Computed values

Within DFT (LDA), monolayer In2Se3 with the α-In2Se3-type structure (at -2% biaxial strain, in a form with sixfold metals and the middle anion centred (AbCaB), on the polar form's lattice) (remark: not checked against measurements) is found to have an energy relative to the polar form of -28.09 meV per 5-atom cell.
Within DFT (r2SCAN), an α-In2Se3-structured In2S3 single layer (in a form with sixfold metals and the middle anion moved towards a lower metal, on its own relaxed lattice) (remark: not checked against measurements) is found to have an energy relative to the polar form of -4.36 meV per 5-atom cell.
an α-In2Se3-type monolayer of Ga2S3 (at +2% biaxial strain, in a form that is polar, but stacked as AbBaC, on the polar form's lattice) was studied in r2SCAN+rVV10 (remark: not checked against measurements), where its energy relative to the polar form equals 3.81 meV per 5-atom cell.
an α-In2Se3-structured Ga2Se3 single layer (in a form with sixfold metals and the middle anion moved towards a lower metal, on its own relaxed lattice) was studied in DFT (r2SCAN) (remark: not checked against measurements), where its energy relative to the polar form equals 0.54 meV per 5-atom cell.